DFT-r2SCAN run on CrAuSe₂ (No. 166) finished: atomic volume = 22.5 Å^3/atom